Simulation summary

r²SCAN+U+rVV10 predicts that TlYCrCl₆ [C2] has a net moment of 0.44 μB/atom. r2SCAN meta-GGA gives Sc₂NiPt₃ [Cmmm] a bulk modulus of 179 GPa. r2SCAN meta-GGA gives Y₆Co₂Sb [Immm] an electrons per atom (filled shells, Sb 5p) of 3.8 and a band centre from the Fermi level (filled shells, Sb 5p) of -3.36 eV. r2SCAN meta-GGA gives Ta₂Cu [I4/mcm] a plasma frequency of 3.57 eV, a rms Fermi velocity of 3.56 ×10⁵ m/s, a resistivity times mean free path of 14.7 ×10⁻¹⁶ Ω m², a lowest plasma frequency of 3.49 eV, a highest plasma frequency of 3.71 eV and a resistivity times mean free path along best axis of 13.6 ×10⁻¹⁶ Ω m². r2SCAN meta-GGA gives Nb2RhTe4 [C2/m] a mean Bader basin volume (Rh) of 17.9 Å³, a mean Bader basin volume (Nb) of 16.0 Å³ and a mean Bader basin volume (Te) of 28.4 Å³. r2SCAN meta-GGA gives Sc₉HfIn₂ [P4/mmm] a mean Bader basin volume (Sc) of 17.0 Å³, a mean Bader basin volume (Hf) of 45.4 Å³ and a mean Bader basin volume (In) of 40.5 Å³. r2SCAN meta-GGA gives the 99Ru Mössbauer spectrum of BaRu2Si2 [Fddd] an isomer shift against Ru metal (Ru) of -0.25 mm/s, a quadrupole coupling (Ru) of 0.55 mm/s, a field gradient Vzz (Ru) of 7.07 ×10²¹ V/m² and a field gradient's asymmetry (Ru) of 0.51. r2SCAN meta-GGA predicts that Ca₃LaPt₄ [P4/mmm] has an electrons per atom (filled shells, La 5d) of 2.3, a band centre from the Fermi level (filled shells, La 5d) of -3.17 eV, an electrons per atom (filled shells, La 4f) of 0.2, a band centre from the Fermi level (filled shells, La 4f) of -2.59 eV, an electrons per atom (filled shells, Pt 5d) of 9.3 and a band centre from the Fermi level (filled shells, Pt 5d) of -2.89 eV.